Computed values

| Formula | Symmetry | Functional | Remark | Calculated band gap [eV] |
|---|---|---|---|---|
| ScZrIrPd | F-43m | DFT (r2SCAN) | - | 0.0 |
| C18H12Dy2O14 | P-1 | hybrid DFT (HSE06) | 4f levels left out | 4.3 |
| Fr2AgAlF6 | Fm-3m | hybrid DFT (HSE06) | - | 5.5 |
| CaY2RhO6 | P21/c | hybrid DFT (HSE06) | - | 1.6 |